Simulation summary

Sc2ZrAg [Imm2] by r2SCAN -> resistivity times mean free path along worst axis 42.5 ×10⁻¹⁶ Ω m²
YMg2MnH8 [P-3m1] by r2SCAN -> nearest neighbours (Mn–H) 1.61 Å, nearest neighbours (Mg–H) 1.96 Å, nearest neighbours (Y–H) 2.33 Å
VMn2Al3 [P4mm] by r2SCAN -> calculated band gap 0.00 eV
NbS2 [R-3m] by r2SCAN+rVV10 -> interband ε2 (0.5 eV) 0.51, interband ε2 (0.75 eV) 4.6, interband ε2 (1 eV) 11, interband ε2 (1.25 eV) 10, interband ε2 (1.5 eV) 10, interband ε2 (2 eV) 5.2
W2O5 [Cmmm] by r2SCAN+U -> mean Bader basin volume (W) 10.1 Å³, mean Bader basin volume (O) 14.1 Å³
Y5Mg [Cm] by r2SCAN -> energy of formation 0.01 eV per atom
UTaN2 [Pnma] by r2SCAN -> mean Bader charge (U) 1.90 e, mean Bader charge (Ta) 1.57 e, mean Bader charge (N) -1.73 e
Cd2UTcO8 [Cmmm] by r2SCAN -> energy of formation -2.02 eV per atom